First-principles data

formula & case & method & remark & result \\
\hline
hydrogen interstitial (H_i) in amorphous In-W oxide with In:W = 14:1 & sample #3, 156 atoms & HISS + transition-state theory with r2SCAN prefactors & a learned potential made the glass; the activation energy is too high, to judge by measurements on In-Ga-Zn oxides & log10 of the defect's diffusivity in cm²/s (charge +1, at 100 °C) -21.0; log10 of the defect's diffusivity in cm²/s (charge +1, at 200 °C) -16.9; log10 of the defect's diffusivity in cm²/s (charge +1, at 300 °C) -14.2; log10 of the defect's diffusivity in cm²/s (charge +1, at 400 °C) -12.3 \\
H_i defect in amorphous In-Ga-Zn oxide, cation ratio In:Ga:Zn = 10:1:1 & sample #2, 177 atoms & DD-PBE0 + transition-state theory with r2SCAN prefactors & a learned potential made the glass; the activation energy is too high, to judge by measurements & log10 of the defect's diffusivity in cm²/s (charge +1, at 100 °C) -19.7; log10 of the defect's diffusivity in cm²/s (charge +1, at 200 °C) -15.8; log10 of the defect's diffusivity in cm²/s (charge +1, at 300 °C) -13.2; log10 of the defect's diffusivity in cm²/s (charge +1, at 400 °C) -11.4 \\
H_i defect in amorphous In-Ga-Zn oxide, cation ratio In:Ga:Zn = 1:4:1 & mean value over samples & HSE06 (relaxed in HSE06) + transition-state theory with r2SCAN prefactors & a learned potential made the glass; the activation energy is too high, to judge by measurements & log10 of the defect's diffusivity in cm²/s (at 100 °C, Fermi level at the conduction band minimum, with trapping at charge -1) -19.7; log10 of the defect's diffusivity in cm²/s (at 200 °C, Fermi level at the conduction band minimum, with trapping at charge -1) -15.8 \\
an O vacancy in amorphous Ga-Zn oxide (Ga:Zn = 2:1) & 168-atom sample no. 6 & HISS + transition-state theory with r2SCAN prefactors & a learned potential made the glass; not checked against measurements & log10 of the defect's diffusivity in cm²/s (at 100 °C, Fermi level at the conduction band minimum, with trapping at charge 0) -45.1; log10 of the defect's diffusivity in cm²/s (at 200 °C, Fermi level at the conduction band minimum, with trapping at charge 0) -35.8 \\